At the HSE level, Cs2AgAuF6 (space group I4/mmm) shows a theoretical E_gap of 1.14 eV. At the HSE level, Cs2KIrF6 (cesium potassium iridium fluoride) (space group Fm-3m) shows a theoretical E_gap of 4.70 eV. At the HSE level, K2Hg2NiSe4 (space group C2/m) shows a theoretical E_gap of 1.68 eV. According to HSE, K3NaCu2As2 (potassium sodium copper arsenide) (space group Pmm2) has a theoretical E_gap of 1.19 eV. According to HSE, Ag2Fe2TeSe3 (space group C2) has a theoretical E_gap of 1.54 eV. At the HSE level, K2HfI6 (potassium hafnium iodide) (space group Fm-3m) shows a theoretical E_gap of 2.91 eV. According to HSE, NaSmO2 (space group Fd-3m) (remark: 4f levels left out) has a theoretical E_gap of 5.33 eV. According to HSE, HgSe (mercury selenide) (space group P42/n) has a theoretical E_gap of 1.95 eV. In the lab, HgSe (F-43m) shows a band gap of 0.0 eV (zero-gap material). At the r²SCAN level, La2MgGe2 (lanthanum magnesium germanide) (space group P4/mbm) shows a theoretical E_gap of 0.00 eV. According to r²SCAN, SrFe2N3 (strontium iron nitride) (space group Cmc21) has a theoretical E_gap of 0.00 eV. According to HSE, Au4SeS (space group P-43m) has a theoretical E_gap of 3.07 eV. At the r²SCAN level, ZnIr2Te2Se2 (space group I41md) shows a theoretical E_gap of 0.80 eV.